formula	case	functional	remark	result
gas-phase formation of InH₃ and HF from InH₂F and H₂ by protonolysis	-	transition-state theory with Eckart tunneling on r2SCAN-D4//ωB97X-D3(BJ)	the same calculation in ωB97M-V missed its lab check on rates	base-10 logarithm of the limiting high-pressure rate constant k_∞ in cm³ molecule⁻¹ s⁻¹ at 100 °C -21.6; base-10 logarithm of the limiting high-pressure rate constant k_∞ in cm³ molecule⁻¹ s⁻¹ at 200 °C -19.5; base-10 logarithm of the limiting high-pressure rate constant k_∞ in cm³ molecule⁻¹ s⁻¹ at 300 °C -18.2; base-10 logarithm of the limiting high-pressure rate constant k_∞ in cm³ molecule⁻¹ s⁻¹ at 400 °C -17.2
the aqueous cleavage of the Si-N bond of Si(OSiH3)2(NH2)-NHSiH3 (a cluster model of silicon oxynitride) by OH⁻ with N(CH3)4⁺	3 further explicit waters, etchant at 1 mol/L, its parts already together, associative path	r2SCAN-D4/SMD//B3LYP-D4	this method missed its lab check; probably overstates the barrier, as another protonated group would leave first; ωB97M-V's Si-N barriers are far below those from measured etch rates	activation free energy at 25 °C (largest rise from the reactants or any earlier minimum, on or off the pathway) 44.4 kJ/mol; per-bond log10 TST rate (rate in s⁻¹) for 1 M preassociated etchant at T = 25 °C 5.0
scandium and vanadium co-doped o-HfO₂ (Pbcn), dopant contents 9.38% Sc and 9.38% V of cation sites	fully relaxed, single Hf₂₆Sc₃V₃O₆₄ SQS	r2SCAN+rVV10	not checked against measurements	ΔE vs. Pca2_1 22.9 meV per formula unit
a-InGaZnO (In:Ga:Zn = 1:3:6)	Zn atom (bonded to 4 O; 3.41 Å from the defect) at an O vacancy with one H 2.9 Å away (charge -1; as H on metal; the missing O was bonded to 1 Ga and 2 Zn; the metals nearest to the vacant site are Ga at 1.5 Å, Zn at 1.7 Å, Zn at 1.8 Å, Zn at 2.7 Å and Ga at 3.3 Å)	LAK on r2SCAN geometries	such values missed their lab check; a learned potential made the glass; metals trap two of the electrons, and in HSE06 such forms are almost never as stable as charge +1	⁶⁷Zn quadrupole coupling C_Q (eQV_zz/h) -23.1 MHz